1. amorphous In-Ga-O with In:Ga = 2:1, O atom (neighbours Ga at 1.92 Å (which has 4 O), In at 2.23 Å (6 O), In at 2.27 Å (5 O), In at 2.40 Å (6 O); 2.77 Å from the defect) at an O vacancy holding one H (charge +1; as H on metal; the missing O was bonded to 1 In and 2 Ga; nearest metals Ga at 1.9 Å, Ga at 2.5 Å, In at 2.6 Å, In at 2.9 Å and Ga at 3.6 Å): r2SCAN meta-GGA (remark: not checked against measurements; a learned potential made the glass; without the cell's charged background, about 0.2 eV higher per unit of positive charge; with the core hole its sign may differ) initial-state O 1s binding energy relative to the average for oxygen in the defect-free film 0.83 eV, initial-state contribution to the O 1s binding energy shift, referenced to the same atom with no defect present 0.24 eV
2. anatase TiO2 (I41/amd), vanadium (V, which isn't a vacancy) on Ti's site, charge 0, spin 1/2, about Cs symmetry, nucleus: Ti with 6 O at 1.90 to 1.99 Å, 3.77 Å from the atom with the most spin, mean of 2 alike: DD-PBE0 on HSE06 geometries (remark: hardly checked against measurements for such a metal) ⁴⁷Ti isotropic hyperfine coupling constant -0.62 MHz, axial component of the ⁴⁷Ti hyperfine tensor, (A∥ − a_iso)/2 -0.27 MHz
3. bixbyite indium(III) oxide, Tc-on-In substitution, charge +3, spin 1/2, on the In site with 6 O at a mean 2.19 Å, about C2 symmetry, nucleus: In with 5 O at 2.08 to 2.20 Å, 3.48 Å from the atom with the most spin, mean of 2 alike: r2SCAN on HSE06 geometries (remark: the sign means little, as η is near 1) e²Qq/h of ¹¹⁵In 77.0 MHz
4. a 3-layer stack of α-In2Se3-type Ga2Se3 (fourfold side up) in AcBbA BaCcB CbAaC stacking, sites lettered from the bottom, anions in capitals: r2SCAN+rVV10 (remark: not checked against measurements; rough, as the gap is nearly or fully closed) mean on-site electrostatic potential of layer 2 with respect to that of layer 1 (layers labeled from the bottom) 699.8 mV, number of electrons transferred per unit area from layer 1 to layer 2 above it 14.17 ×10¹² cm⁻², mean on-site electrostatic potential of layer 3 with respect to that of layer 2 (layers labeled from the bottom) 736.0 mV, number of electrons transferred per unit area from layer 2 to layer 3 above it 13.77 ×10¹² cm⁻²
5. indium phosphide (InP) (No. 216), Mg on In's site at the In core of the 30° Shockley partial, Burgers vector 1/6⟨112⟩, line along ⟨110⟩, glide plane (111), core structure: glide set, with its core atoms paired along the line, one defect per 16.7 Å of line: dielectric-dependent r2SCAN hybrid on r2SCAN geometries (remark: the same calculation in r2SCAN missed its lab check in Si; includes the potential of a charged line, which depends on the cell) dislocation binding energy (positive = attractive), E_F at 65% of the gap above the VBM, charge +1 at the core and -1 in the bulk 0.37 eV
6. interstitial F in amorphous Ga-Zn oxide (Ga:Zn = 1:1), mean over sites, Fermi level at the conduction band minimum, against ½F2: HSE06 (relaxed in HSE06) (remark: a learned potential made the glass; not checked against measurements) E^f (q = -1) -3.67 eV
7. silicon carbide (SiC) (No. 216), interstitial F at the C core of the Lomer edge dislocation, Burgers vector 1/2⟨110⟩, line along ⟨110⟩, glide plane (001), core structure: 5/7 ring, one defect per 12.3 Å of line: r2SCAN meta-GGA (remark: not checked against measurements; the crystal between the cell's cores is strongly sheared) charge transition level ε(+1/-1) at the dislocation core, relative to the bulk VBM 1.23 eV, Fermi level above the bulk VBM at which the defect in the bulk changes between charge states +1 and -1 0.71 eV
8. perovskite SrTiO₃ with 2 Sr replaced by Na and 2 Ti by Ta in a supercell of 8 formula units, unstressed Cm phase, single quasi-random configuration, pseudocubic frame with a ≤ b ≤ c: r2SCAN+rVV10 (remark: not checked against measurements; the cell is polar, so this may be a frozen ferroelectric's response; omits the quantum motion that keeps real SrTiO3 non-polar; includes local shifts around the defects) ionic dipole moment per unit volume from formal charges 14.1 μC/cm2
9. the reaction Hf(CH3O)(MeCp)2(CH3)* → Hf(CH3O)(MeCp)2(CH2)* + H* on Hf/N-terminated HfN(100): rev-vdW-DF2 (remark: this method missed its lab check) activation energy from the adsorbed reactant 1.10 eV, E_TS − E(gas-phase reactant) -1.16 eV
10. Mg and Hf co-doped wurtzite Al₀.₆₇Sc₀.₃₃N (4.17% and 4.17% of cation sites, respectively), zero stress, single Al₂₈Sc₁₆Hf₂Mg₂N₄₈ SQS, homogeneous polarization switching via the nonpolar h-BN-like phase: DFT (PBEsol) (remark: not checked against measurements; probably an upper bound) energy barrier to polarisation reversal, ΔE_b 28.9 meV per formula unit
11. amorphous In-Zn-O with In:Zn = 1:1, O atom (bonded to 1 In and 3 Zn at 1.99 to 2.26 Å), defect-free, melt-quenched sample 6: LAK on r2SCAN geometries (remark: such values missed their lab check; a learned potential made the glass) ¹⁷O quadrupolar coupling constant C_Q 3.86 MHz
12. B1-phase AlN with Li occupying 16.7% and P occupying 16.7% of cation sites, 0 GPa, Al₃₂Li₈P₈N₄₈ quasirandom supercell, single configuration: HSE06 on r2SCAN+rVV10 geometries (remark: the same calculation in r2SCAN+rVV10 missed its lab check) total energy difference with respect to the wurtzite phase 180.3 meV per formula unit
13. wurtzite GaN (P63mc), Au on Ga's site, charge 0, spin 1, about Cs symmetry, nucleus: N with 3 Ga at 1.93 to 1.95 Å and 1 Au at 2.20 Å, 2.2 Å from the atom with the most spin, mean of 2 alike: DD-PBE0 on HSE06 geometries (remark: the ground state is unsure) isotropic hyperfine parameter A_iso of ¹⁴N 16.4 MHz, nitrogen-14 anisotropic hyperfine parameter (A∥ − a)/2 9.58 MHz, quadrupolar coupling constant C_Q for nitrogen-14 2.63 MHz, spin-up minus spin-down electron count in the atom's Voronoi cell 0.401 electrons
14. Si(100)-(2×1), with one F on each dimer atom, Si atom (in SiH4, which has no bond to the surface; bonded to 4 H) of reacted Si2H6 (split into H4Si (with no bond to the surface) and FH2Si (with F from the slab, on Si)), coverage 0.85 per nm²: HSE06 ΔSCF on r2SCAN+rVV10 geometries (remark: not checked against measurements; other products may be lower) Si 2p3/2 core-level shift (CLS) from the line of Si with bonds to 3 H and to Si in gas-phase Si₂H₆ -0.03 eV
15. the gas-phase protolysis TiF4 + HBr → TiBrF3 + HF: ωB97M-V//ωB97X-D3(BJ) Eckart transmission coefficient for the highest-energy transition state at 100 °C 1.3, Eckart transmission coefficient for the highest-energy transition state at 200 °C 1.2, Eckart transmission coefficient for the highest-energy transition state at 300 °C 1.1, Eckart transmission coefficient for the highest-energy transition state at 400 °C 1.1
16. amorphous In-Ga oxide (In:Ga = 3:1), In atom (with a share of the trapped electrons; neighbours O at 2.12, 2.26, 2.41, 2.46 and 2.53 Å; nearest metal Ga at 3.24 Å; 1.85 Å from the defect) at an O vacancy (charge 0; the missing O was bonded to 2 In and 1 Ga; nearest metals In at 1.9 Å, In at 2.1 Å, Ga at 2.1 Å, In at 3.4 Å and In at 3.5 Å): LAK on r2SCAN geometries (remark: such values missed their lab check, which had only other elements; a learned potential made the glass; it may ionize in a larger cell) C_Q(¹¹⁵In) -115 MHz, η_Q 0.72
17. a-In–Ga–Zn–O with cation ratio In:Ga:Zn = 10:1:1, O atom (neighbours In at 2.12 Å (which has 6 O), In at 2.15 Å (6 O), In at 2.15 Å (6 O), In at 2.49 Å (6 O)), quenched sample no. 6, free of defects, convolved with a 1 eV broadening function, energies calibrated on the observed peak of ZnO: r2SCAN with half a core hole (remark: such values missed their lab check; a learned potential made the glass) rising-edge energy at 0.25 Mb in the O K-edge absorption spectrum 530.99 eV, centroid energy of the O K-edge absorption spectrum between 528 and 548 eV 538.28 eV, energy position of peak 1 of 2 in the O K-edge X-ray absorption near-edge structure 532.8 eV, hν at the 2nd of 2 O K-edge absorption maxima 538.4 eV
18. corundum (aluminum oxide), C–Ca defect pair (C_O–Ca_Al), charge 0, spin 1/2, about C1 symmetry, nucleus: O with 1 C at 1.51 Å and 3 Al at 1.86 to 2.20 Å, 1.51 Å from the atom with the most spin: HSE06 hybrid DFT (remark: this charge is never the stable one) ¹⁷O HFC principal value A_ii (lowest in magnitude) 2.35 MHz, intermediate-magnitude principal value of the ¹⁷O hyperfine tensor 4.43 MHz, ¹⁷O principal hyperfine coupling constant (largest in magnitude) -28.4 MHz, core contribution to the ¹⁷O Fermi contact term 6.76 MHz
19. hydroxylated m-HfO₂(001) with 7.6 bridging OH/nm², band of the bend of OH bonded to two Hf and Mo (the lower in wavenumber of 2 such; one mode per cell) at the reacting site before the step O-H* + O-MoO2Cl* → (O)2MoO2* + HCl (earlier: MoO2Cl2 binds at O-H and loses Cl as HCl), 1.1 nm² surface cell: DFT (PBEsol) (remark: such values missed their lab check in r2SCAN+rVV10; less sure, as it couples to atoms that were held) harmonic wavenumber 568 cm^-1
20. OH-terminated α-cristobalite SiO₂(101) with 4.9 single Si-OH groups per nm², band of the O-H stretch of weakly hydrogen-bonded OH bonded to Si (the higher in wavenumber of 2 such; 2 modes per cell) at the reacting site before the step O-H* + Si(nPr)(OMe)3 → O-Si(OMe)3* + C3H8, 1.6 nm² surface cell: r2SCAN+rVV10 (remark: such values missed their lab check in r2SCAN+rVV10) harmonic band position averaged over modes with intensities as weights 3773 cm^-1, harmonic wavenumber after deuteration (H → D) 2748 cm^-1
21. 3C-SiC (F-43m) containing 1.5×10²¹ cm⁻³ of substitutional Mg_Si (3.12% of the Si sublattice), periodically repeated neutral dopants, lattice constants fixed at the undoped r2SCAN values, no SOC: HSE06 on r2SCAN geometries (remark: not checked against measurements) v/v_0 of the valence band, unfolded, at the energy one hole per dopant would reach 0.89, percentage of spectral weight left in the unfolded valence band at the level reached if each dopant contributed one hole 68 %, percentage of valence-band character on Mg at the hole Fermi level for one hole per dopant 1.1 %, original-atom share of the valence band before doping at the one-hole-per-dopant level 0.9 %
22. Zr₂Al₂O₇ glass, reaction Zr-O + H2 → Zr-H + H-O of one molecule with one Zr-O bond, for cleavage of one 2.23 Å bond selected for a low transition-state energy, where the attacked Zr has 7 O neighbors and the departing O has 3 Zr neighbors, with angles of 87° and 146° to the bond at that O: r2SCAN+rVV10 (remark: a learned potential made the glass) calculated zone-center band gap of the bare supercell before adding the molecule 4.29 eV, calculated band gap E_g of the simulation cell (Γ point, pre-reactive complex) 4.39 eV, calculated supercell bandgap at the Γ point in the transition state 4.01 eV, calculated band gap E_g of the simulation cell (Γ point, product) 4.09 eV
23. zinc blende gallium arsenide, C–vacancy defect pair (C_As–V_Ga), spin magnetic moments of 1 and 2 μB in charge states -1 and -2, respectively, metastable in charge state -1: HSE06 hybrid DFT (remark: may be a broken-symmetry spin state; the pair isn't bound at some charges; such values missed their lab check) effective phonon energy ħΩ in charge state -1, along the -1/-2 configuration coordinate 10 meV, E(q = -2, R_eq of q = -1) − E(q = -2, R_eq of q = -2) 0.20 eV, Huang–Rhys factor in charge state -2, starting from the geometry of charge state -1 16, effective phonon energy ħΩ in charge state -2, along the -1/-2 configuration coordinate 12 meV, emission FWHM at 0 K for electron capture in charge state -1 0.11 eV
24. bilayer of GaSe-type GaInSe2 (Se-Ga-In-Se from the bottom) in AbbA AccA stacking, stacking written from the bottom layer up, anion sites capitalized: HSE06-D3(BJ) on r2SCAN+rVV10 geometries (remark: not checked against measurements; sensitive to the layer spacing, which this method didn't relax) energy referenced to the AbbA BaaB stacking configuration 113.48 meV per unit cell
25. gaseous BMe2Br, name: bromodimethylborane: G0W0@ωB97X-D3(BJ)//ωB97X-D3(BJ) negative of the energy of occupied level 7 relative to vacuum, counted from the highest, degenerate levels grouped 14.9 eV, negative of the energy of occupied level 8 relative to vacuum, counted from the highest, degenerate levels grouped 15.2 eV, negative of the energy of occupied level 9 relative to vacuum, counted from the highest, degenerate levels grouped 15.9 eV
26. gaseous Ti(CH2tBu)Cl3, name: trichloro(neopentyl)titanium: ωB97M-V//ωB97X-D3(BJ) C 2p character of the orbital vacated on vertical ionization 61 %, Ti 3d character of the orbital vacated on vertical ionization 23 %, H 1s character of the orbital vacated on vertical ionization 6 %, rms radius of the orbital vacated by ionization without geometry relaxation 1.8 angstrom
27. volume diffusion of lanthanum in rhodium: RPBE (remark: the same calculation in r2SCAN missed its lab check) migration energy of the substitutional lanthanum–rhodium vacancy complex 1.85 eV
28. zinc blende ZnSe (No. 216), In–H defect pair (In_Zn–Hᵢ), charge 0, C3v symmetry, atom: the defect's H, with 1 In as neighbours: r2SCAN meta-GGA on-site force constant along the stiffest axis (all other atoms fixed) 8.47 eV/Å², second-largest eigenvalue of the single-atom Hessian (all other atoms frozen) 1.73 eV/Å², on-site force constant along the softest direction (all other atoms fixed) 1.73 eV/Å², harmonic ZPE(H) − ZPE(D) 52 meV
29. C2/m β-Ga₂O₃ as a free-standing (2̄01) film of 6 cation layers, 2 oxygen atoms added as peroxide on each side per 45 Å² cell, 2×1 in-plane supercell, Miller indices from a 12.2×3.0×5.8 Å cell: r2SCAN+rVV10 (remark: not checked against measurements; rough) triplet energy relative to the singlet 2.4 eV
30. rutile tin dioxide, Ag-on-Sn substitution, charge -1, spin 1, about D2h symmetry, nucleus: O with 2 Sn at 2.02 Å and 1 Ag at 2.12 Å, 2.12 Å from the atom with the most spin, mean of 2 alike: r2SCAN on HSE06 geometries ¹⁷O C_Q 7.25 MHz, spin-up minus spin-down electron count in the atom's Voronoi cell 0.148 electrons
31. NH₂ on CN/Ir(111) at a precoverage of 6.8 CN/nm², supercell area of 1.03 nm²: rev-vdW-DF2 (remark: the search may have missed a lower arrangement of the layer) minimum adsorbate–surface N–Ir distance 2.05 angstrom, length of the longest N-H bond within the adsorbed species 1.04 angstrom
32. a 3-atom Sb cluster on Pt(111), lowest heaped or upright form: r2SCAN+rVV10 (remark: the program warned about an electronic state) shortest Sb-Sb bond length in the cluster 2.77 angstrom, shortest bond length to surface Pt 2.57 angstrom, cluster net charge from Bader analysis 1.21 e, net Hirshfeld spin moment of the cluster 0.0 μB, adhesion energy of the cluster to the support, without cluster relaxation energy (positive = attractive) 7.04 eV